Calculated properties

r²SCAN with HSE06 band edges run on rhombohedral CaSi(BO3)2 (R-3), N on the O site (N_O) finished: number of unpaired electrons in the +1 charge state = 2, number of unpaired electrons in the 0 charge state = 1, number of unpaired electrons in the -1 charge state = 0.00